DFT results

formula, system, method, remark, result
amorphous In-Ga oxide (In:Ga = 1:1), "O atom (bonded to 1 In and 2 Ga at 1.84 to 2.15 Å), defect-free, quenched sample 5", LAK on r2SCAN geometries, such values missed their lab check; a learned potential made the glass, nuclear quadrupole coupling constant C_Q of ¹⁷O 4.85 MHz
amorphous indium gallium zinc oxide with an atomic ratio of In:Ga:Zn = 10:1:1, "O atom (bonded to 2 In, 1 Ga and 1 Zn; 2.98 Å from the defect) at an O vacancy holding one H (charge +1; as H on metal; the missing O was bonded to 3 In and 1 Ga; nearest metals Ga at 1.9 Å, In at 2.3 Å, In at 2.5 Å, In at 2.8 Å and In at 3.5 Å)", HSE06 on r2SCAN geometries, such values missed their lab check; a learned potential made the glass, nuclear quadrupole coupling constant C_Q of ¹⁷O 3.35 MHz
amorphous indium gallium zinc oxide with an atomic ratio of In:Ga:Zn = 3:2:1, "O atom (bonded to 4 In; 2.75 Å from the defect) at interstitial H (charge +1; as a hydroxyl; nearest metals Ga at 2.5 Å, In at 2.6 Å, In at 2.8 Å, In at 3.1 Å and In at 3.3 Å)", LAK on r2SCAN geometries, such values missed their lab check; a learned potential made the glass, nuclear quadrupole coupling constant C_Q of ¹⁷O -2.56 MHz
amorphous Ga-Zn oxide (Ga:Zn = 1:1), "O atom (bonded to 2 Ga and 1 Zn; 2.73 Å from the defect) at an O vacancy holding two H (charge +2; as one H on metal and a hydroxyl; the missing O was bonded to 2 Ga and 1 Zn; nearest metals Ga at 1.5 Å, Zn at 2.4 Å, Ga at 2.5 Å, Zn at 3.1 Å and Zn at 3.3 Å)", HSE06 on r2SCAN geometries, such values missed their lab check; a learned potential made the glass, nuclear quadrupole coupling constant C_Q of ¹⁷O 4.54 MHz
amorphous In-Ga-Zn oxide (In:Ga:Zn = 2:3:1), "O atom (bonded to 1 In and 2 Ga; 3.59 Å from the defect) at interstitial H (charge +1; as a hydroxyl; nearest metals Ga at 2.5 Å, In at 2.6 Å, In at 2.8 Å, In at 2.8 Å and In at 3.1 Å)", HSE06 on r2SCAN geometries, such values missed their lab check; a learned potential made the glass, nuclear quadrupole coupling constant C_Q of ¹⁷O 3.88 MHz
amorphous In-Ga oxide (In:Ga = 1:2), "O atom (bonded to 3 Ga; 3.27 Å from the defect) at interstitial H (charge -1; as a hydroxyl; nearest metals Ga at 2.5 Å, Ga at 2.6 Å, In at 2.8 Å, In at 3.0 Å and In at 3.1 Å)", r2SCAN, "such values missed their lab check; a learned potential made the glass; metals trap two of the electrons, and in HSE06 such forms are almost never as stable as charge +1; includes a lasting rearrangement of the glass", nuclear quadrupole coupling constant C_Q of ¹⁷O -3.26 MHz; asymmetry parameter η of the electric field gradient tensor 0.62
amorphous indium gallium zinc oxide with an atomic ratio of In:Ga:Zn = 1:4:1, "O atom (bonded to 2 In and 1 Ga; to 2 In, 1 Ga and 1 Zn without the defect; 2.88 Å from the defect) at interstitial H (charge -1; as a hydroxyl; nearest metals Ga at 2.5 Å, Ga at 2.5 Å, Ga at 2.7 Å, Ga at 2.9 Å and Zn at 2.9 Å)", HSE06 on r2SCAN geometries, "such values missed their lab check; a learned potential made the glass; metals trap two of the electrons, and in HSE06 such forms are almost never as stable as charge +1; includes a lasting rearrangement of the glass", nuclear quadrupole coupling constant C_Q of ¹⁷O 5.14 MHz
amorphous InGaO_x (In/Ga = 3/1), "O atom (bonded to 3 In and 1 Ga at 1.94 to 2.29 Å), non-defective cell, melt-quench realization 6", r2SCAN with semicore states, such values missed their lab check; a learned potential made the glass, nuclear quadrupole coupling constant C_Q of ¹⁷O -1.59 MHz
amorphous GaZnO_x (Ga/Zn = 1/5), "O atom (bonded to 1 Ga and 3 Zn; 3.59 Å from the defect) at interstitial H (charge -1; as a hydroxyl; nearest metals Zn at 2.4 Å, Ga at 2.4 Å, Zn at 2.5 Å, Zn at 2.7 Å and Zn at 2.7 Å)", r2SCAN, "such values missed their lab check; a learned potential made the glass; metals trap two of the electrons, and in HSE06 such forms are almost never as stable as charge +1; includes a lasting rearrangement of the glass", nuclear quadrupole coupling constant C_Q of ¹⁷O -3.87 MHz; asymmetry parameter η of the electric field gradient tensor 0.89
amorphous InGaO_x (In/Ga = 2/1), "O atom (bonded to 1 In and 2 Ga; 2.76 Å from the defect) at an O vacancy (charge +2; the missing O was bonded to 2 In and 1 Ga; nearest metals Ga at 2.0 Å, In at 2.3 Å, In at 2.5 Å, Ga at 2.7 Å and In at 3.0 Å)", r2SCAN, such values missed their lab check; a learned potential made the glass, nuclear quadrupole coupling constant C_Q of ¹⁷O -3.99 MHz; asymmetry parameter η of the electric field gradient tensor 0.71
amorphous indium gallium zinc oxide with an atomic ratio of In:Ga:Zn = 1:1:2, "O atom (bonded to 2 In and 2 Zn; 3.96 Å from the defect) at an O vacancy with one H 2.1 Å away (charge -1; as H on metal; the missing O was bonded to 2 Ga and 1 Zn; the metals nearest to the vacant site are Ga at 1.4 Å, Ga at 1.4 Å, Zn at 2.1 Å, In at 3.1 Å and Zn at 3.1 Å)", LAK on r2SCAN geometries, "such values missed their lab check; a learned potential made the glass; metals trap two of the electrons, and in HSE06 such forms are almost never as stable as charge +1", nuclear quadrupole coupling constant C_Q of ¹⁷O -1.91 MHz
low-density non-crystalline InGaZnO₄ (mass density 5.53 g/cm³), "O atom (bonded to 4 In; 3.35 Å from the defect) at an O vacancy with one H 2.7 Å away (charge -1; as H on metal; the missing O was bonded to 2 In and 1 Zn; the metals nearest to the vacant site are Zn at 1.7 Å, In at 1.7 Å, In at 2.3 Å, Zn at 3.2 Å and In at 3.3 Å)", HSE06 on r2SCAN geometries, "such values missed their lab check; a learned potential made the glass; metals trap two of the electrons, and in HSE06 such forms are almost never as stable as charge +1", nuclear quadrupole coupling constant C_Q of ¹⁷O -2.06 MHz
amorphous GaZnO_x (Ga/Zn = 2/1), "O atom (bonded to 2 Ga and 1 Zn; 2.97 Å from the defect) at an O vacancy (charge +2; the missing O was bonded to 2 Ga and 1 Zn; nearest metals Zn at 2.2 Å, Ga at 2.9 Å, Ga at 3.4 Å, Ga at 3.4 Å and Zn at 3.4 Å)", HSE06 on r2SCAN geometries, such values missed their lab check; a learned potential made the glass; includes a lasting rearrangement of the glass, nuclear quadrupole coupling constant C_Q of ¹⁷O 4.80 MHz
amorphous InZnO_x (In/Zn = 1/1), "O atom (of a hydroxyl; neighbours Zn at 2.01 Å (which has 3 O), In at 2.17 Å (5 O); H at 1.001 Å; 1.0 Å from the defect) at an O vacancy holding two H (charge +2; as one H on metal and a hydroxyl; the missing O was bonded to 3 In and 1 Zn; nearest metals Zn at 1.8 Å, In at 2.2 Å, In at 2.3 Å, In at 2.8 Å and In at 3.0 Å)", r2SCAN, "such values missed their lab check; a learned potential made the glass; the sign means little, as η is near 1", nuclear quadrupole coupling constant C_Q of ¹⁷O -4.04 MHz; asymmetry parameter η of the electric field gradient tensor 0.84
a-Ga₂O₃, "O atom (bonded to 3 Ga; 3.09 Å from the defect) at an O vacancy (charge 0; the missing O was bonded to 3 Ga; nearest metals Ga at 1.4 Å, Ga at 1.5 Å, Ga at 2.8 Å, Ga at 3.2 Å and Ga at 3.3 Å)", LAK on r2SCAN geometries, such values missed their lab check; a learned potential made the glass, nuclear quadrupole coupling constant C_Q of ¹⁷O 5.36 MHz
amorphous In-Zn oxide (In:Zn = 1:2), "O atom (bonded to 1 In and 3 Zn; 3.56 Å from the defect) at an O vacancy (charge 0; the missing O was bonded to 2 In and 2 Zn; nearest metals In at 1.7 Å, Zn at 2.1 Å, Zn at 2.4 Å, In at 2.6 Å and Zn at 3.2 Å)", r2SCAN, such values missed their lab check; a learned potential made the glass; it may ionize in a larger cell, nuclear quadrupole coupling constant C_Q of ¹⁷O -2.22 MHz; asymmetry parameter η of the electric field gradient tensor 0.43